With DD-RSH-CAM, we obtain for a lanthanum-for-silicon substitution in zinc-blende Ge₀.₅Si₀.₅ (remark: this method missed its lab check) a highest stable charge state of 1 e and a lowest stable charge state q of -1 e.
With transition-state theory on ωB97M-V//r²SCAN+rVV10, we obtain for HfCl4 adsorbed on a full inhibitor layer of 2,2,6,6-tetramethyl-3,5-heptanedione (enol) (bound by Hthd + OH* → C11H19O2* + H2O; 1.7 per nm²) on amorphous HfO2 with 6.7 OH per nm² (1.19 nm² cell) (remark: not checked against measurements; one patch of a glass that a learned potential made; with estimated vibrations) a 150 °C rate constant for desorption as the intact molecule, as log10(k/s⁻¹) of 11.3, a 250 °C rate constant for desorption as the intact molecule, as log10(k/s⁻¹) of 12.3 and a 350 °C rate constant for desorption as the intact molecule, as log10(k/s⁻¹) of 13.0.
With ωB97X-D3(BJ), we obtain for gaseous TaCl5(NH3)⁺ (doublet, cation of: amminepentachlorotantalum) a largest Cl–Ta–N bond angle of 175 °.
Calculations on hexafluorobutadiene adsorbed on amorphous SiO2 with 4.1 Si-CH3 per nm² (coverage 0.69 per nm², intact) with rev-vdW-DF2//r²SCAN+rVV10 (remark: not checked against measurements; one small patch, and a learned potential made the glass; at best metastable, as a reacted form is lower in r2SCAN+rVV10) yield a binding energy to the surface (negative if bound) of -0.48 eV.
With r2SCAN, we obtain for a Zn atom (bonded to 4 O; 2.96 Å from the defect) at interstitial H (charge -1; as H on metal; nearest metals In at 1.8 Å, Zn at 2.3 Å, Zn at 2.7 Å, Zn at 2.9 Å and Zn at 3.0 Å) in non-crystalline In-Zn oxide of metal composition In:Zn = 1:1 (remark: not checked against measurements; a learned potential made the glass; usually not the lowest form at this charge; includes a lasting rearrangement of the glass; without the cell's charged background, about 0.2 eV higher per unit of positive charge; with the core hole its sign may differ) a Zn 1s XPS binding energy shift (initial-state approximation) referenced to the mean of all Zn sites in the defect-free film of -0.05 eV and a Zn 1s binding energy shift in the initial-state approximation, relative to the same atom without the defect of -0.04 eV.
With B2GP-PLYP-D3(BJ)//ωB97X-D3(BJ), we obtain for the gas-phase dissociative ionization e⁻ + Ti(C5Me5)(OMe)2 → Ti(OMe)2 + C5Me5⁺ + 2 e⁻ (remark: not checked against measurements) a thermodynamic energy threshold E_thr at 0 K of 10.74 eV.
Calculations on Sb solute atom in the Σ9 (221)/[11̄0] symmetric tilt GB of face-centred cubic Cu (one solute atom per 0.77 nm²) with PBEsol (remark: the same calculation in r2SCAN missed its lab check) yield a solute binding energy at the most stable site relative to a substitutional site in bulk Cu, negative if bound of -0.38 eV.
With HSE06 + Boltzmann transport with a constant mean free path, we obtain for HfCoP [Pnma] (r2SCAN structure, axes b < a < c) (remark: not checked against measurements; its Fermi surface is small, so slight doping could change this greatly) an orbital MR (B ⊥ I, Bλ = 100 T nm, three-axis average) of 5.7 %, an orbital MR (B ⊥ I, Bλ = 1000 T nm, three-axis average) of 210 %, an orbital contribution to the longitudinal magnetoresistance at Bλ = 100 T nm, averaged over x, y and z of 0.90 % and an orbital contribution to the longitudinal magnetoresistance at Bλ = 1000 T nm, averaged over x, y and z of 15 %.
Calculations on the reaction CH3C(CH2)N* → CH3C(CH)N* + H* on Si-terminated hexagonal MoSi2(10-11) with harmonic transition-state theory on rev-vdW-DF2 (remark: this method missed its lab check on barriers) yield a log10 of the forward rate constant in s⁻¹ at 200 °C of 4.6, a log10 of the forward rate constant in s⁻¹ at 300 °C of 6.0, a log10 of the forward rate constant in s⁻¹ at 400 °C of 7.0 and a log10 of the reverse rate constant in s⁻¹ at 300 °C, per site at unit coverages of 3.1.
Calculations on the reaction Al(iPr-amd)Cl* → AlCl* + iPr-amd* on Al/Co-terminated CoAl(110) (iPr-amd: N,N'-diisopropylacetamidinate) with r²SCAN+rVV10//rev-vdW-DF2 (remark: the same calculation in rev-vdW-DF2 missed its lab check; the program warned about an electronic state; the slab's lower magnetic state isn't used) yield an activation energy from the adsorbed reactant of 0.83 eV.
With PBE0-D3(BJ)/SMD//B3LYP-D4, we obtain for the oxidative attack of Cl₂ on the Si–Si bond of SiH(SiH₃)₂–SiH₃ (a cluster representing silicon) in water (3 further explicit waters, etchant at 1 mol/L, one-step oxidation) (remark: this method missed its lab check) a ΔG of the reactant complex vs. separated reactants (25 °C) of 29.6 kJ/mol, a Gibbs energy of the transition state relative to the separated reactants (Si-Cl forms, Si-O forms, Si-Si breaks, Cl-Cl breaks and H transfer, 25 °C) of 77.7 kJ/mol and a relative free energy of the product complex (PC) at 25 °C, with the sum of the isolated reactants set to zero of -330.6 kJ/mol.
Calculations on the gas-phase reaction SrH2 → SrH + H with PBE0-D3(BJ) (remark: not checked against measurements) yield a bond dissociation enthalpy, ΔH_298 of 223.9 kJ/mol and a ΔS(298 K, 1 bar) for the reaction of 94 J/(mol K).
With r2SCAN, we obtain for polar Pca2₁ ZrO₂ containing Mg on 3.12% of cation sites together with compensating O-site vacancies on 1.56% of O sites ((111) film at +3% biaxial strain, one quasi-random Zr31MgO63 cell, uniform polarization reversal with the polar and spacer layers swapping roles) (remark: the same calculation in r2SCAN+rVV10 missed its lab check; the polar phase is strongly distorted; real films switch at far lower fields) an intrinsic Ec from the steepest slope of the path (forward) of 10.5 MV/cm and a theoretical intrinsic coercivity from the steepest slope of the polarization-reversal path, backward of 5.0 MV/cm.
Calculations on F_i in a-In-Zn-O (In:Zn = 2:1) (at a site where it rests at charge -1 as a fluoride ion, with F bonded to Zn at 2.04 Å, In at 2.21 Å, In at 2.54 Å, Fermi level at the conduction band minimum, against ½F2) with HSE06 (remark: a learned potential made the glass; not checked against measurements; one site in one model) yield a formation energy in charge state -1 of -2.36 eV.
Calculations on fluorine hopping between interstitial positions in Pt [Fm3̄m] (under 1 bar of F2, as if the solution stayed dilute and no compound formed) with RPBE + harmonic transition-state theory on rescaled r²SCAN geometries and vibrations (remark: not checked against measurements; run without spin, though r2SCAN would give the crystal moments) yield a log10 P (permeability in atoms/m/s, T = 100 °C) of -25.7, a log10 P (permeability in atoms/m/s, T = 400 °C) of -6.0 and a log10 P (permeability in atoms/m/s, T = 800 °C) of 3.2.
Calculations on the gas-phase dissociative ionization e⁻ + SiH2(NMe3) → SiH(NMe3)⁺ + H + 2 e⁻ with ωB97M-V//ωB97X-D3(BJ) (remark: not checked against measurements) yield a thermodynamic energy threshold E_thr at 0 K of 9.16 eV.